Calculated properties

compound & symmetry & method & energy spacing of the two uppermost valence bands [eV] \\
\hline
PtSeS & R-3m & r2SCAN+rVV10 & 0.62 \\
monoclinic potassium bismuth oxide K$_5$BiO$_5$ & C2/c & r2SCAN meta-GGA & 0.00 \\
monoclinic strontium calcium lead bromide Sr$_2$CaPbBr$_8$ & P2/m & r2SCAN+rVV10 & 0.46 \\
triclinic C$_{11}$H$_{12}$OS$_2$ & P$\bar{1}$ & r2SCAN+rVV10 & 0.02 \\
trigonal HfLaSbO$_6$ & P$\bar{3}$1c & r2SCAN meta-GGA & 0.00 \\
monoclinic C$_6$H$_{10}$N$_4$ & P2$_1$/c & r2SCAN+rVV10 & 0.01 \\
tetragonal Ta$_2$Ac$_3$O$_2$N$_5$ & I4/mmm & r2SCAN meta-GGA & 0.00 \\
tetragonal lithium silver titanium sulfide Li$_2$Ag$_2$TiS$_4$ & I$\bar{4}$2m & r2SCAN meta-GGA & 0.55 \\